[r²SCAN-D4/SMD//B3LYP-D4] aqueous H₃PO₄ cleaving the Si-O bond of Si(C(CH₃)₃)(OH)₂-OSiH₃ (low-k film or silane monolayer, cluster model), 3 added explicit waters, c(etchant) = 1 mol/L, associative path instead of the lowest path located (remark: this method missed its lab check): ΔG‡ at 25 °C (maximum rise in G from the reactants or any prior minimum) = 95.1 kJ mol⁻¹
[ωB97M-V/C-PCM//B3LYP-D4] the aqueous cleavage of the Sn-O bond of Sn(OH)3-OSn(OH)3 (a cluster model of SnO2) by acid hydrolysis with H3O⁺, 4 further explicit waters, etchant at 1 mol/L, hydrolysis (remark: this method missed its lab check; the metal has fewer neighbors than in many solids, so may react far more easily than its film; the metal may hold too few waters; ωB97M-V's barriers on metals are below measured ones; forms with a further bridge, which can be much lower, were left out): ΔG‡ at 25 °C (maximum rise in G from the reactants or any prior minimum) = 54.1 kJ mol⁻¹, lg(k/s⁻¹) per bond from Eyring theory at 25 °C and c(etchant) = 1 mol/L = 3.3
[ωB97M-V/C-PCM//B3LYP-D4] aqueous Si-Si cleavage reaction between HF and the SiH₂(SiH₃)-SiH₃ cluster model of silicon, plus 6 explicit H2O, etchant conc. 1 M, proceeding associatively (remark: this method missed its lab check): ΔG‡ at 25 °C (maximum rise in G from the reactants or any prior minimum) = 113.6 kJ mol⁻¹, lg(k/s⁻¹) per bond from Eyring theory at 25 °C and c(etchant) = 1 mol/L = -7.1
[LC-ωPBE-D3(BJ)/SMD//B3LYP-D4] Zn-O bond cleavage of the Zn(OH)(H₂O)₂-OGa(OH)₂(H₂O) cluster for an oxide of In, Ga, Zn or Sn such as IGZO or ITO, by oxalic acid in aqueous solution, plus 3 explicit H2O, etchant conc. 1 M, route beginning with attachment of the incoming group to the metal (remark: this method missed its lab check; the metal has fewer neighbors than in many solids, so may react far more easily than its film; the metal may hold too few waters; ωB97M-V's barriers on metals are below measured ones; forms with a further bridge, which can be much lower, were left out): ΔG‡ at 25 °C (maximum rise in G from the reactants or any prior minimum) = 30.5 kJ mol⁻¹, lg(k/s⁻¹) per bond from Eyring theory at 25 °C and c(etchant) = 1 mol/L = 7.4
[PBE0-D3(BJ)/SMD//B3LYP-D4] oxidation of the Si-Si bond of Si(SiH₃)₃-SiH₃ (Si cluster model) by H₂O₂(aq) with F⁻(aq), 3 more explicit waters, c(etchant) = 1 mol/L, etchant preassembled, oxidation in multiple steps (remark: this method missed its lab check): ΔG‡ at 25 °C (maximum rise in G from the reactants or any prior minimum) = 88.2 kJ mol⁻¹, log10 of the reaction rate per bond in 1/s from the Eyring equation at 25 °C with the preassociated etchant complex at 1 M = -2.7
[DLPNO-CCSD(T)/CBS//B3LYP-D4 plus ωB97M-V/SMD solvation] rupture of the silicon–carbon bond of the low-k organosilicate model compound Si(OH)₃-CH₃ by the F⁻ anion in an aqueous medium, plus 2 explicit H2O, etchant conc. 1 M, proceeding associatively (remark: this method missed its lab check): ΔG‡ at 25 °C (maximum rise in G from the reactants or any prior minimum) = 144.0 kJ mol⁻¹, lg(k/s⁻¹) per bond from Eyring theory at 25 °C and c(etchant) = 1 mol/L = -12.4
[PBE0-D3(BJ)/SMD//B3LYP-D4] the aqueous cleavage of the Sn-N bond of Sn(OH)3-NHSn(OH)3 (a cluster model of the oxidised surface of a nitride of Sn) by water, 3 further explicit waters, in pure water, hydrolysis (remark: this method missed its lab check; the metal has fewer neighbors than in many solids, so may react far more easily than its film; the metal may hold too few waters; ωB97M-V's barriers on metals are below measured ones; forms with a further bridge, which can be much lower, were left out): ΔG‡ at 25 °C (maximum rise in G from the reactants or any prior minimum) = 62.1 kJ mol⁻¹, log10 of the pseudo-first-order Eyring rate constant per bond in s⁻¹ at 25 °C in pure water = 1.9
[LC-ωPBE-D3(BJ)/SMD//B3LYP-D4] oxidation of the Si-Si bond of cluster-model silicon, SiH₃-SiH₃, by H₂O₂ in water, 1 further explicit water, etchant at 1 mol/L, one-step oxidation (remark: this method missed its lab check): ΔG‡ at 25 °C (maximum rise in G from the reactants or any prior minimum) = 150.0 kJ mol⁻¹, lg(k/s⁻¹) per bond from Eyring theory at 25 °C and c(etchant) = 1 mol/L = -13.5